Computed values

AgF4Li (C2/m, No. 12)
functional: r2SCAN
volume: 12 Å³/atom

B2Mo2W (P4/mbm, No. 127)
functional: r2SCAN
volume: 11 Å³/atom